LaZn contact to 4H-SiC(000-1) | r2SCAN | interfacial energy σ 1.54 J/m2